1. cubic titanium vanadium oxide (TiV2O4) (Fd-3m), start: r²SCAN: DFT (r2SCAN) starting DFT (r2SCAN) gap for G0W0 0.87 eV
2. orthorhombic NiTeO3 (Pnma), start: r²SCAN: DFT (r2SCAN) starting DFT (r2SCAN) gap for G0W0 2.17 eV